[TASK] O-site N near the a-SiO2/a-InGaZnO4 interface, 1.3 Å into the amorphous SiO2 from interface 1, at a site bonded to 2 Si + 1 Zn (remark: one site in one model; the same calculation in HSE06 missed its lab check): effective correlation energy U for defect charge q = 0 = 1.31 eV
[HSE06-D3(BJ)//r²SCAN+rVV10] LiF(100), ligand transfer F* + SiHCl(CH3)2 → H* + SiFCl(CH3)2, which hands H to a top Li atom (originally bonded to 5 F), 1.18 nm² cell (remark: not checked against measurements; a surface atom is also pulled from its site; the product has a lower form): ΔE_rxn (separated reactants → separated products) = 3.12 eV, desorption energy of the gaseous reaction product = 1.02 eV
[binary-encounter-Bethe (BEB) theory on G0W0 levels//ωB97X-D3(BJ)] gaseous Hf(MeCp)2(OMe), name: methoxobis(methylcyclopentadienyl)hafnium (remark: not checked against measurements): electron collisional ionisation rate coefficient in a Maxwellian plasma with kT_e = 2 eV = 3.5e-15 m³/s, electron collisional ionisation rate coefficient in a Maxwellian plasma with kT_e = 3 eV = 1.6e-14 m³/s, electron collisional ionisation rate coefficient in a Maxwellian plasma with kT_e = 5 eV = 7.6e-14 m³/s, electron collisional ionisation rate coefficient in a Maxwellian plasma with kT_e = 10 eV = 3.3e-13 m³/s
[HSE06 on r²SCAN geometries] amorphous GaZnO_x (Ga/Zn = 5/1), H atom (neighbours Ga at 1.62 Å (which has 4 O); nearest O at 2.43 and 2.50 Å) at interstitial H (charge -1; as H on metal; nearest metals Ga at 1.6 Å, Ga at 2.3 Å, Ga at 2.8 Å, Ga at 2.9 Å and Zn at 3.0 Å) (remark: such values missed their lab check, which had only other elements; a learned potential made the glass; usually not the lowest form at this charge): C_Q(²H) = 0.066 MHz, quadrupolar asymmetry parameter ηQ = 0.07
[RPBE on rescaled PBEsol geometries] Cu [Fm-3m], step along [1-10] on the (110) surface, unreconstructed, one layer high (remark: not checked against measurements; not converged with the slab's thickness or the k-mesh; not resolved from the numerical error): prefactor A of the repulsive energy per unit length A/w² between steps a distance w apart = 54 meV Å
[LAK on r²SCAN geometries] amorphous InGaZnO4, O atom (bonded to 1 In, 1 Ga and 1 Zn; 3.24 Å from the defect) at an O vacancy holding one H (charge -1; as H on metal; the missing O was bonded to 3 In and 1 Zn; nearest metals In at 1.7 Å, Zn at 1.7 Å, In at 2.1 Å, In at 2.5 Å and Ga at 3.6 Å) (remark: such values missed their lab check; a learned potential made the glass; it may ionize in a larger cell; metals trap two of the electrons, and in HSE06 such forms are almost never as stable as charge +1): ¹⁷O QCC (C_Q) = 4.05 MHz
[r²SCAN+rVV10] Cl/Ir(100) with 3.4 Cl atoms nm⁻² adsorbed on the originally clean surface, 1.18 nm² cell: mean QTAIM (Bader) atomic charge in the starting surface, surface Ir subsequently bonded to 1 added Cl = -0.06 e, post-modification mean Bader charge of surface Ir bound to 1 added Cl = 0.12 e, mean d(Ir–Ir) of intact back bonds, pre-modification, surface Ir receiving 1 added Cl = 2.673 angstrom, average length of the unbroken Ir–Ir back bonds after surface modification, for surface Ir atoms with 1 added Cl attached = 2.704 angstrom
[ωB97M-V with measured sublimation enthalpies and rev-vdW-DF2's formation energy of the solid] reaction MoO2Cl2(g) + 9 SiH2I2(g) → MoSi2(s) + 2 SiI3OH(g) + 4 SiHI3(g) + SiCl2(g) + 6 H2(g) (remark: this method missed its lab check): ΔH_rxn(298 K) = -4.76 eV
[rev-vdW-DF2] a bilayer of WSSe (Se-W-S from the bottom) on WSSe (S-W-Se from the bottom) in AbA AbA stacking, under a vertical pressure of 2 GPa, sites lettered from the bottom, anions in capitals (remark: not checked against measurements; sensitive to the choice of valence shells): stacking energy (enthalpy) relative to AbA BcB = 127.75 meV per unit cell, perpendicular distance between facing atomic planes of neighbouring layers = 3.570 angstrom
[PBEsol on r²SCAN geometries] monoclinic HfO2(010) between TiN(001) electrodes, O vacancy (4.4 Å into the monoclinic HfO2(010) from the electrode's outer plane; nearest its centre are Hf at 2.1 Å, Hf at 2.1 Å and Hf at 2.1 Å) in a stack (remark: atoms' shifts narrowly missed their lab check; one small model of the interface; the stack has a lower, rebuilt form): defect-induced initial-state Hf 4f binding-energy shift for one atom 2.1 Å from the defect center (3rd highest value among 3 site types at that distance) = -0.26 eV, defect-induced initial-state Hf 4f binding-energy shift for one atom 2.1 Å from the defect center (2nd highest value among 3 site types at that distance) = -0.19 eV, initial-state ΔBE(Hf 4f) due to the defect (single atom, highest ΔBE of 3 site types 2.1 Å from defect center) = -0.05 eV, change in initial-state Hf 4f binding energy caused by the defect at one atom 2.2 Å from its centre = -0.28 eV, defect-induced O 1s core-level binding energy shift (initial-state approximation, single atom at 2.4 Å from the defect centre, lower-valued of 2 groups there) = 0.14 eV, defect-induced ΔEB(O 1s) (initial state, one atom 2.4 Å from the defect center, higher of 2 distinct values there) = 0.21 eV
[CCSD(T)//ωB97X-D3(BJ)] gas-phase dissociation Ti(OMe)4 → Ti(OMe)3 + OCH3 (remark: not checked against measurements): dissociation energy at 0 K = 4.16 eV
[r²SCAN+rVV10] α-cristobalite SiO2(101) surface with 4.9 single silanol groups per nm², band of the bend of OH bonded to Si (mixed with the Si-O stretch of OH bonded to Si; motion of the slab's own bonds; one mode per cell) at the reacting site before the step O-H* + BCl3 → O-BCl2* + HCl, 1.6 nm² cell (remark: such values missed their lab check in r2SCAN+rVV10): harmonic vibrational wavenumber ν̃ = 983 cm^-1
[LAK on r²SCAN geometries] amorphous In-Ga-Zn oxide (In:Ga:Zn = 2:1:1), In atom (bonded to 4 O and 1 H; to 6 O without the defect; 2.07 Å from the defect) at an O vacancy holding two H (charge +2; as one H on metal and a hydroxyl; the missing O was bonded to 1 In, 2 Ga and 1 Zn; nearest metals Ga at 1.7 Å, Zn at 2.0 Å, In at 2.2 Å, Ga at 2.9 Å and In at 3.8 Å) (remark: such values missed their lab check, which had only other elements; a learned potential made the glass): indium-115 quadrupolar coupling C_Q = 197 MHz
[HSE06 on r²SCAN geometries] GaP [F-43m], Cu on Ga's site at the P core of the 30° Shockley partial, Burgers vector 1/6⟨112⟩, line along ⟨110⟩, glide plane (111), core structure: glide set, with its core atoms paired along the line, one defect per 15.4 Å of line (remark: not checked against measurements): lowest-formation-energy charge state in the dislocation core, EF at midgap = -2 e, equilibrium charge state q in the bulk for EF = E_VBM + Eg/2 = -2 e, 0/-1 charge-state transition energy in the bulk crystal, away from the dislocation, referenced to the bulk valence band edge = 0.22 eV, -1/-2 charge-state transition energy in the bulk crystal, away from the dislocation, referenced to the bulk valence band edge = 0.80 eV
[HSE06 ΔSCF on r²SCAN+rVV10 geometries] hydroxylated monoclinic ZrO2(-111), with 4.5 bridging OH per nm², surface O atom (bonded to 3 Zr, and to Ti of the adsorbate; 1.0 Å below the adsorbate-free surface's top heavy atom) beside the adsorbed product of the step O-H* + Ti(NMe2)4 → O-Ti(NMe2)3* + HNMe2, coverage 0.75 per nm² (remark: its lab check passed, but had no case like this; the product may have lower forms): binding energy Eb of the oxygen 1s level with respect to the vacuum level of the surface without adsorbates (calibrated to one measured line) = 534.53 eV, O 1s core-level shift with respect to the substrate line = -0.10 eV
[HSE06 on r²SCAN geometries] amorphous InGaO_x (In/Ga = 1/5), Ga atom (bonded to 4 O; 3.78 Å from the defect) at an O vacancy with one H 3.2 Å away (charge -1; as H on metal; the missing O was bonded to 3 Ga; the metals nearest to the vacant site are Ga at 1.6 Å, In at 1.8 Å, Ga at 2.1 Å, Ga at 3.1 Å and Ga at 3.4 Å) (remark: such values missed their lab check; a learned potential made the glass; metals trap two of the electrons, and in HSE06 such forms are almost never as stable as charge +1): ⁷¹Ga quadrupolar coupling constant C_Q = -17.6 MHz